Computed values

1. 4H-SiC, aluminum incorporated on the silicon sublattice complexed with the fluorine interstitial, Si(h) site, total magnetization 1 μ_B (q = -1) and 0 μ_B (q = -2): DD-r²SCAN (remark: one charge is never the lowest (negative U); the pair isn't bound at some charges; such values missed their lab check) effective phonon energy at charge -1, -1/-2 configuration coordinate 37 meV, Franck–Condon shift d$_{FC}$ in charge state -2, from the geometry of charge state -1 1.17 eV, Huang–Rhys factor S for relaxation in charge state -2 from the geometry of charge state -1 19, effective phonon energy at charge -2, -1/-2 configuration coordinate 59 meV, emission bandwidth at 0 K for electron capture by a center of charge -1 0.59 eV
2. fluorinated m-HfO$_2$($\bar{1}$11) with 18.3 F/nm², ligand transfer F* + In(CH3)3 → CH3* + InF(CH3)2, which hands CH3 to a top Hf atom (originally bonded to 5 F and 3 O), 1.31 nm² surface cell: ωB97M-V//r²SCAN+rVV10 (remark: r2SCAN+rVV10 missed its lab check on barriers; a barrierless path may exist; a lower path may exist; a more strongly bound state lies off this path; the starting site has a lower form; the surface is metastable, as it has a lower form) overall barrier height with desorption, max(E$_j$ − E$_i$) for state j after state i 1.91 eV
3. InP(110) at zero adsorbate coverage, etch step CHF3(g) → CHF2 (on 1 P) + F (on 1 In) (CHF3 breaking its C-F bond), 1.47 nm² surface cell: RPBE//r²SCAN+rVV10 (remark: not checked against measurements) pre-reaction adsorption energy, negative for a bound state 0.07 eV, reaction energy referenced to the separated reactants -0.25 eV
4. the reaction Ni(C2H5)Cl* → NiCl* + C2H5* on Al-terminated NiAl(100): RPBE//rev-vdW-DF2 E$_{TS}$ − E$_{IS}$, with the adsorbed reactant as initial state 0.47 eV
5. non-crystalline In–Ga–Zn oxide with [In]:[Ga]:[Zn] = 3:1:1, O atom (bonded to 2 In and 2 Zn; 2.86 Å from the defect) at an O vacancy with one H 3.6 Å away (charge -1; as H on metal; the missing O was bonded to 2 In and 1 Zn; the metals nearest to the vacant site are In at 1.6 Å, In at 2.1 Å, In at 2.2 Å, Zn at 2.6 Å and Zn at 3.1 Å): HSE06 on r²SCAN geometries (remark: such values missed their lab check; a learned potential made the glass; it may ionize in a larger cell; metals trap two of the electrons, and in HSE06 such forms are almost never as stable as charge +1) NQCC C_Q for ¹⁷O -2.52 MHz
6. adsorbed Cl atom on CoSi(100) with mixed Co–Si termination, 1.3 Cl/nm², most stable site: RPBE on rescaled rev-vdW-DF2 geometries (remark: the same calculation in rev-vdW-DF2 missed its lab check on pure metals; the clean slab may be magnetic) E$_{ads}$ (Cl, ref. HCl − ½ H$_2$ gas), negative if exothermic -0.80 eV
7. reaction Si2H6* → 2 SiH3* on Si-terminated IrSi(011) (axes b < a < c) precovered with 5.1 F per nm², surface cell area 1.57 nm²: rev-vdW-DF2 (remark: not checked against measurements; an adsorbed state may be short-lived; it may split as it lands) reaction energy with each species adsorbed separately -2.51 eV
8. amorphous oxide of In and Zn in the atomic ratio 5:1, O atom (bonded to 3 In and 1 Zn; 3.44 Å from the defect) at interstitial H (charge +1; as a hydroxyl; nearest metals In at 2.6 Å, In at 2.7 Å, In at 2.8 Å, In at 2.9 Å and In at 3.0 Å): r2SCAN (remark: not checked against measurements; a learned potential made the glass; without the cell's charged background, about 0.2 eV higher per unit of positive charge; with the core hole its sign may differ) O 1s binding energy shift without final-state effects, relative to the O average in the defect-free film -0.20 eV, initial-state oxygen 1s core-electron binding energy minus that of the same atom without the defect 0.04 eV
9. wurtzite AlN, hafnium incorporated on the aluminum sublattice complexed with hafnium incorporated on the aluminum sublattice, ground-state configuration in each charge state: HSE06 (remark: not checked against measurements) lowest principal elastic dipole moment at charge -1 and E$_F$ = E$_v$ (positive sign: defect expands the lattice) 12.6 eV, second-largest principal value of the elastic dipole tensor P$_{ij}$ at q = -1 with the Fermi level at the valence band edge (positive sign for expansion) 33.6 eV, largest principal value of the elastic dipole tensor in charge state -1 with the Fermi level at the VBM (positive for lattice expansion) 36.2 eV
10. diamond-cubic Ge, substitutional gallium complexed with the lithium interstitial, experimental lattice constants, q = 0, C_3v point group: HSE06 defect bond length d_Li-Ga from a single-k-point calculation in the 64-site supercell 2.480 Å
11. gaseous AlCl(OSiMe3), name: chloro(trimethylsiloxo)aluminium: binary-encounter-Bethe (BEB) theory on G0W0 levels//ωB97X-D3(BJ) (remark: this method missed its lab check) total electron ionization (EI) cross-section maximum 20.9 Å²
12. hydrogen interstitial (H_i) in amorphous In-Sn oxide with In:Sn = 5:1: HISS (remark: a learned potential made the glass; not checked against measurements) between-sample standard deviation of the +1/-1 thermodynamic transition level, with each charge state at its energetically most favorable site and the -1 state restricted to the hydride 0.13 eV
13. W on Hf's site near the interface of amorphous HfO2 on monolayer WS2, 2.3 Å into the amorphous HfO2 from interface 1, at a site bonded to 6 O, Fermi level at the VBM of monolayer WS2, against bcc W and hcp Hf: r²SCAN+rVV10 (remark: one site in one model; not checked against measurements) E^f (q = +1) 3.94 eV, E^f (q = 0) 6.40 eV
14. amorphous Si$_3$N$_4$ with 4.3 NH$_2$/nm² and 4.3 NH/nm², band of the C-H stretch of CH3 bonded to N (the highest in wavenumber of 3 such; 2 modes per cell) at the reacting site after the step N-H* + Hf(NMe2)4 → N-Hf(NMe2)3* + HNMe2, cell area 1.2 nm²: PBEsol (remark: such values missed their lab check in r2SCAN+rVV10; one small patch, and a learned potential made the glass; the product may have lower forms) intensity-weighted ⟨ν̃_harm⟩ 2988 cm-1
15. aqueous Si-O scission with H$_3$PO$_4$ as the etching species (Si(OH)$_3$-OSi(OH)$_3$ cluster for SiO$_2$), 6 added explicit waters, c(etchant) = 1 mol/L, along the associative path: ωB97M-V/SMD//B3LYP-D4 (remark: this method missed its lab check) Gibbs free energy of the reactant complex relative to the separated reactants at 25 °C 1.2 kJ/mol, ΔG$_{TS1}$ relative to the sum of the isolated reactants (Si–O bond making, T = 25 °C) 57.8 kJ/mol, Gibbs energy of the addition intermediate at 25 °C measured from the isolated reactants 50.6 kJ/mol, ΔG$_{TS2}$ (Si-O breaking + H transfer, T = 25 °C, relative to the free reactants) 68.6 kJ/mol, free energy of the product complex with respect to the isolated reactants at 25 °C 21.5 kJ/mol
16. alpha-quartz SiO$_2$, zirconium incorporated on the silicon sublattice complexed with the potassium interstitial, q = 0, S = 1/2, approximately C1 symmetry: r²SCAN on HSE06 geometries (remark: this charge is never the stable one) summed spin population Σρ(K) 0.01 electrons, summed spin population Σρ(O) 0.31 electrons, summed spin population Σρ(Si) 0.02 electrons, summed spin population Σρ(Zr) 0.65 electrons